DFT results

crystal, space group, case, method, result
AlAuNiHf, P-3m1, -, r2SCAN+SOC, electronic DOS in a window of about ±0.4 eV centered on the Fermi energy 0.411 states/eV per atom
Ti3AuC, Pm-3m, -, PBEsol, electronic DOS in a window of about ±0.4 eV centered on the Fermi energy 0.687 states/eV per atom
GaZr4Si, I422, "Zr_i[0], simulation box of 24 atoms", HSE06, electronic DOS in a window of about ±0.4 eV centered on the Fermi energy 0.485 states/eV per atom
ZnSn6CdO8, Pm, "Va_Sn[0] (site 6 of 6), simulation box of 32 atoms", r2SCAN+D3(BJ), electronic DOS in a window of about ±0.4 eV centered on the Fermi energy 0.128 states/eV per atom
Sn3Pd12Ca, P4/mmm, "Ga_Sn (site 2 of 2), site fraction 1/6", r2SCAN, electronic DOS in a window of about ±0.4 eV centered on the Fermi energy 0.552 states/eV per atom
SnCo2Mn, P4/mmm, -, PBEsol, electronic DOS in a window of about ±0.4 eV centered on the Fermi energy 0.557 states/eV per atom; spin polarization near EF 31.00 %; Hill shear modulus 86.70 GPa; Hill Young's modulus EH 225.7 GPa; C11 312.3 GPa; C12 89.71 GPa
Y2Ge5, Pmmn, -, r2SCAN, electronic DOS in a window of about ±0.4 eV centered on the Fermi energy 0.363 states/eV per atom
W2MoGe3Si3, Fmm2, "Al substituting for Si (next to 1 Ge, 4 Mo, 4 Si and 1 W), 1 in 12", r2SCAN+SOC, electronic DOS in a window of about ±0.4 eV centered on the Fermi energy 0.199 states/eV per atom
HfZrAu2Ge4, P4mm, "neutral Au-on-Hf antisite, 32-atom cell", PBEsol, electronic DOS in a window of about ±0.4 eV centered on the Fermi energy 0.404 states/eV per atom
Al11NbTi4, P4mm, "Hf_Nb, site fraction 1/4", MS1, electronic DOS in a window of about ±0.4 eV centered on the Fermi energy 0.404 states/eV per atom
SnCu2Te3, Cc, -, LDA, electronic DOS in a window of about ±0.4 eV centered on the Fermi energy 0.246 states/eV per atom
La6SbTe3S2, C2/m, -, BEEF-vdW, electronic DOS in a window of about ±0.4 eV centered on the Fermi energy 0.671 states/eV per atom
Co3Y2Ge, R-3m, -, HSEsol+SOC, electronic DOS in a window of about ±0.4 eV centered on the Fermi energy 0.481 states/eV per atom
SnIr, P-3m1, "Mg_Sn, site fraction 1/18", PBEsol, electronic DOS in a window of about ±0.4 eV centered on the Fermi energy 0.461 states/eV per atom
In2TaTi3C2, P3m1, "Nb_Ta, site fraction 1/4", r2SCAN+SOC, electronic DOS in a window of about ±0.4 eV centered on the Fermi energy 0.351 states/eV per atom
Ta2Pd9Au, P4/mmm, "neutral Ta vacancy, 24-atom cell", r2SCAN, electronic DOS in a window of about ±0.4 eV centered on the Fermi energy 0.690 states/eV per atom
Sc3Mg5, Cmmm, "Ta_Sc (14-fold site), site fraction 1/12", HSE06, electronic DOS in a window of about ±0.4 eV centered on the Fermi energy 0.602 states/eV per atom
Co7RhZn4B4, P1, -, r2SCAN, "electronic DOS in a window of about ±0.4 eV centered on the Fermi energy 0.665 states/eV per atom; energy of mixing ΔE_mix (reference states: Rh2ZnB and Co2ZnB, both in space group Cmcm) 14.93 meV/atom"
Nb3SiN, Cmcm, "neutral B interstitial, 30-atom cell", PBEsol, electronic DOS in a window of about ±0.4 eV centered on the Fermi energy 0.474 states/eV per atom
Ir3MnLa2Si4, C222, -, HISS, electronic DOS in a window of about ±0.4 eV centered on the Fermi energy 0.424 states/eV per atom; spin polarization near EF 2.66 %; highest spin moment of any atom 4.024 μB
Nb4Se3S5, Cm, -, r2SCAN+D3(BJ), "electronic DOS in a window of about ±0.4 eV centered on the Fermi energy 0.518 states/eV per atom; energy of mixing ΔE_mix (reference states: NbSe2 and NbS2, both in space group P-3m1) -0.002 meV/atom"
Sn2ZnFeO6, R3, "Ga_Fe, site fraction 1/4", PBEsol, electronic DOS in a window of about ±0.4 eV centered on the Fermi energy 0.293 states/eV per atom; spin polarization near EF -87.94 %; cell spin magnetic moment 11.89 μB; highest spin moment of any atom 3.443 μB
GaPtSr, P-6m2, "C_i[0], simulation box of 24 atoms", TASK, electronic DOS in a window of about ±0.4 eV centered on the Fermi energy 0.533 states/eV per atom
Ta2GaC MAX phase, P63/mmc, "Y substituting for Ta, 1 in 16", optPBE-vdW, electronic DOS in a window of about ±0.4 eV centered on the Fermi energy 0.374 states/eV per atom